Simulation summary

Task: estimate the HSE03 result for TiVCl6 (space group C2/m).
Answer: calculated widest gap near the Fermi level 1.200 eV, calculated gap between filled and empty levels 1.200 eV and largest spin moment on one atom 2.310 μB

Task: estimate the PBEsol result for a neutral Cu interstitial in HfSn3O8 (space group P2) (24-atom cell).
Answer: calculated widest gap near the Fermi level 0.758 eV and calculated gap between filled and empty levels 0.000 eV

Task: estimate the HSE06 result for Si replacing Sb (Si(Sb)) (site 3 of 4) in tetragonal In5Ga2Sb7 (space group I-4m2) (on 1 of 14 sublattice sites).
Answer: calculated widest gap near the Fermi level 0.254 eV and calculated gap between filled and empty levels 0.000 eV

Q: What does HISS give for F replacing Cl (F(Cl)) (site 3 of 3) in rhombohedral ReCl3 (space group R-3m) (on 1 of 18 sublattice sites) (remark: doubtful: a missing or small moment may come from starting with too little spin, or none)?
A: The calculated widest gap near the Fermi level is 1.577 eV and the calculated gap between filled and empty levels is 1.577 eV.

Q: What does BLYP+D3 give for a neutral vacancy on the Te sublattice (V(Te)) (site 3 of 9) in trigonal Bi2Sb4Te9 (space group P3m1) (cell size N_atoms = 45)?
A: The calculated widest gap near the Fermi level is 0.439 eV and the calculated gap between filled and empty levels is 0.439 eV.

Task: estimate the HSE12s result for a neutral As antisite on the P site (As(P)) (next to 4 In) in monoclinic In5Al3P3As5 (space group Pm) (cell size N_atoms = 32).
Answer: calculated widest gap near the Fermi level 1.531 eV and calculated gap between filled and empty levels 1.531 eV

Q: What does HSE06 give for Sr replacing La (Sr(La)) in rhombohedral NaLa2FeO6 (space group R-3) (on 1 of 6 sublattice sites)?
A: The calculated widest gap near the Fermi level is 2.315 eV, the calculated gap between filled and empty levels is 0.228 eV, the net spin moment of the cell is 10 μB and the largest spin moment on one atom is 2.768 μB.

Q: What does r²SCAN give for Ba replacing Cs (Ba(Cs)) in cubic Cs2ThCl6 (space group Fm-3m) (on 1 of 8 sublattice sites)?
A: The calculated widest gap near the Fermi level is 5.408 eV and the calculated gap between filled and empty levels is 0.000 eV.